{"compound": "oxygen vacancy in amorphous indium–gallium oxide (In:Ga atomic ratio 1:1)", "system": "averaged over sites, Fermi level at E_C, chemical potential from ½O2", "method": "r2SCAN", "remark": "a learned potential made the glass; not checked against measurements; some of its traps are shallow in r2SCAN, and may ionise in a larger cell", "formation energy (charge 0) [eV]": 3.74}
{"compound": "Mo(CO)5/Mo(321)", "method": "r2SCAN+rVV10//rev-vdW-DF2", "remark": "the same calculation in rev-vdW-DF2 missed its lab check", "formation energy (against Mo(s), CH4(g), H2O(g) and H2(g)) [eV]": 5.31}
{"compound": "Mo((CH3)3CN)2(HN(CH3)2)(NH2) adsorbed on Mo/N-terminated β-Mo2N(001)", "method": "optB88-vdW//rev-vdW-DF2", "remark": "the same calculation in rev-vdW-DF2 missed its lab check; the program warned about an electronic state", "formation energy (against Mo(s), CH4(g), NH3(g) and H2(g)) [eV]": 2.91}
{"compound": "one absorbed water molecule (undissociated or split into a hydroxyl pair) in an amorphous oxide with cation ratio In:Ga:Zn = 3:2:1", "system": "at a site beside a void where it rests at charge 0 as two hydroxyls, with O bonded to Ga at 1.88 Å, In at 2.24 Å, and O bonded to Ga at 1.98 Å, In at 2.19 Å, In at 2.37 Å, Fermi level at the conduction band minimum, against water vapour", "method": "r2SCAN", "remark": "a learned potential made the glass; not checked against measurements, and a related check on crystals missed; without dispersion; one site in one model", "formation energy (charge 0) [eV]": -1.27}
{"compound": "CH2CHC adsorbed on Co/Si-terminated CoSi(100)", "method": "rev-vdW-DF2", "remark": "this method missed its lab check", "formation energy (against CH4(g) and H2(g)) [eV]": 3.20}
{"compound": "one added water molecule (whole or as two hydroxyls) in amorphous InGaZnO4 of low density (5.24 g/cm³)", "system": "at a site beside a void where it rests at charge 0 as two hydroxyls, with O bonded to Zn at 2.04 Å, In at 2.21 Å, Zn at 2.27 Å, and O bonded to Zn at 1.98 Å, In at 2.15 Å, Fermi level at the conduction band minimum, against water vapour", "method": "HSE06 (relaxed in HSE06)", "remark": "a learned potential made the glass; not checked against measurements, and a related check on crystals missed; without dispersion; one site in one model", "formation energy (charge 0) [eV]": -1.22}
{"compound": "F occupying the oxygen site in amorphous 10:1:1 In-Ga-Zn oxide", "system": "O site, d(O–Ga) = 1.86, 1.87 Å and d(O–Zn) = 1.97 Å in the pristine structure, E_F = E_CBM, chemical potentials from ½F2 and ½O2", "method": "r2SCAN", "remark": "a learned potential made the glass; not checked against measurements; one site in one model", "formation energy (charge +1) [eV]": -1.50}
{"compound": "NH2NH adsorbed on O-precovered Ru(0001) with 9.8 O atoms per nm²", "system": "in-plane cell area 1.02 nm²", "method": "rev-vdW-DF2", "remark": "this method missed its lab check on clean surfaces", "formation energy (against NH3(g) and H2(g)) [eV]": 0.11, "change in adsorption energy from the clean surface (positive if weaker) [eV]": 0.07}
{"compound": "Hf(NH2)(HI)I3(ads) on HfN(100) with Hf/N termination", "method": "RPBE//rev-vdW-DF2", "remark": "the same calculation in rev-vdW-DF2 missed its lab check; the program warned about an electronic state", "formation energy (against Hf(s), HI(g), NH3(g) and H2(g)) [eV]": -7.00}
{"compound": "a C vacancy near the interface of SiO2 on 4H-SiC(11-20)", "system": "3.8 Å into the 4H-SiC from interface 2, at a site bonded to 4 Si, Fermi level at the VBM of 4H-SiC, against graphite", "method": "HISS", "remark": "one site in one model; not checked against measurements", "formation energy (charge +2) [eV]": 1.50}
{"compound": "NH2NH on NH/Rh(211) at a precoverage of 9.4 NH/nm²", "system": "in-plane cell area 1.07 nm²", "method": "rev-vdW-DF2", "remark": "this method missed its lab check on clean surfaces", "formation energy (against NH3(g) and H2(g)) [eV]": 1.36, "change in adsorption energy from the clean surface (positive if weaker) [eV]": 1.06}
{"compound": "oxygen vacancy near the a-SiO2/a-InGaZnO4 interface", "system": "with the Fermi level at the a-InGaZnO4 VBM and O2 molecules as reference state, 5.6 Å into a-SiO2 from interface 2, 2 silicon neighbors", "method": "r2SCAN", "remark": "one site in one model; not checked against measurements", "formation energy (charge +1) [eV]": 5.04, "formation energy (charge 0) [eV]": 4.96}
{"compound": "CCC adsorbed on Al/Sc-terminated Al3Sc(111)", "method": "r2SCAN+rVV10//rev-vdW-DF2", "remark": "the same calculation in rev-vdW-DF2 missed its lab check", "formation energy (against CH4(g) and H2(g)) [eV]": 5.58}
{"compound": "Ti(cyclo[CCHCHCHCHCH])(C6H6) adsorbed on Si-terminated C54-TiSi2(111) precovered with 15.4 Si per nm²", "system": "in-plane cell area 1.82 nm²", "method": "optB88-vdW//rev-vdW-DF2", "remark": "the same calculation in rev-vdW-DF2 missed its lab check on clean surfaces; the surface itself rearranges; the layer rearranges into a lower form than its reference; the layer is metastable", "formation energy (against Ti(s), CH4(g) and H2(g)) [eV]": 9.99}
{"compound": "Al(C2H5)F(ads) on RhAl(110) with Al/Rh termination", "method": "r2SCAN+rVV10//rev-vdW-DF2", "remark": "the same calculation in rev-vdW-DF2 missed its lab check", "formation energy (against Al(s), CH4(g), HF(g) and H2(g)) [eV]": -1.79}
{"compound": "a-Ga-Zn-O (Ga:Zn = 1:2) containing an O_i defect", "system": "at a site where it rests at charge 0 as a peroxide ion, with O bonded to Zn at 1.97 Å, Zn at 2.04 Å, Zn at 2.20 Å, and O bonded to Zn at 2.01 Å, Ga at 2.20 Å, Zn at 2.50 Å, Fermi level at the conduction band minimum, against ½O2", "method": "HSE06 (relaxed in HSE06)", "remark": "a learned potential made the glass; not checked against measurements, and a related check on crystals missed; one site in one model; includes a lasting rearrangement of the glass", "formation energy (charge -2) [eV]": -1.45}
{"compound": "SiCl2N(C(CH3)(NCH3))(CH3) adsorbed on Ru/Si-terminated CsCl-type RuSi(110)", "method": "rev-vdW-DF2", "remark": "this method missed its lab check", "formation energy (against CH4(g), NH3(g), SiH4(g), HCl(g) and H2(g)) [eV]": 0.28}
{"compound": "c-C(CHC)CCHCHCH/Ir(111)", "method": "optB88-vdW//rev-vdW-DF2", "remark": "the same calculation in rev-vdW-DF2 missed its lab check", "formation energy (against CH4(g) and H2(g)) [eV]": 7.44}
{"compound": "SiH3/Co(0001)", "method": "r2SCAN+rVV10//rev-vdW-DF2", "remark": "the same calculation in rev-vdW-DF2 missed its lab check", "formation energy (against SiH4(g) and H2(g)) [eV]": -1.66}
{"compound": "CH3C(CH)NC(CH3)(O)O adsorbed on Cu(111)", "method": "optB88-vdW//rev-vdW-DF2", "remark": "the same calculation in rev-vdW-DF2 missed its lab check", "formation energy (against CH4(g), NH3(g), H2O(g) and H2(g)) [eV]": 6.69}
{"compound": "self-trapped holes (peroxide, charge state +2) in amorphous In-Ga-O (In:Ga = 2:1)", "system": "within a few Å of an O atom contributing to the VBM, initially threefold coordinated by In (2.06, 2.10, 2.28 Å), electron chemical potential at the CBM, perfect film as reference", "method": "HSE06", "remark": "a learned potential made the glass; not checked against measurements, and a related check on crystals missed; one site in one model", "formation energy (charge +2) [eV]": 2.65}
{"compound": "oxygen vacancy near the Al2O3/GaN(0001) interface", "system": "2.7 Å inside the a-Al2O3 layer, measured from interface 1 with the Ga-face (0001) of GaN, site bonded to 3 Al atoms, with the Fermi level at the GaN VBM and the O2 molecule as the chemical-potential reference", "method": "HSE06", "remark": "one site in one model; the carrier is trapped on other atoms nearby; not converged with the cell's size; not checked against measurements", "formation energy (charge +1) [eV]": 3.43}
{"compound": "cyclo[C(CHC)CHCHCHCH] adsorbed on Al-terminated RuAl(100)", "method": "rev-vdW-DF2", "remark": "this method missed its lab check", "formation energy (against CH4(g) and H2(g)) [eV]": 8.18}
{"compound": "CCHCHCHCO adsorbed on Pt(111)", "method": "rev-vdW-DF2", "remark": "this method missed its lab check", "formation energy (against CH4(g), H2O(g) and H2(g)) [eV]": 5.43}